GeAs2Te4 [R-3m], vanadium substituting for Te (3-fold site), 1 in every 16 substituted | DFT-LDA (remark: doubtful: the moment doesn't fit the electron count, so bands are partly filled on this k-mesh) | total magnetic moment per cell 1.796 Bohr magnetons | largest single-site spin moment (m_max) 1.811 Bohr magnetons